Computed values

| Formula | Case | Method | Remark | Ga 1s binding energy shift in the initial-state approximation, relative to the Ga mean in the pristine film [eV] | Initial-state contribution to the Ga 1s binding energy shift, referenced to the same atom with no defect present [eV] |
|---|---|---|---|---|---|
| InGaZnO4 (amorphous, low density, 5.53 g/cm³) | Ga atom (neighbours O at 1.84, 1.86, 1.86 and 1.87 Å; nearest metal In at 3.01 Å; 2.39 Å from the defect) at interstitial H (charge +1; as a hydroxyl; nearest metals Ga at 2.4 Å, Ga at 2.5 Å, In at 2.7 Å, Ga at 2.8 Å and In at 3.5 Å) | r²SCAN | not checked against measurements; a learned potential made the glass; without the cell's charged background, about 0.2 eV higher per unit of positive charge; with the core hole its sign may differ | 0.38 | 0.41 |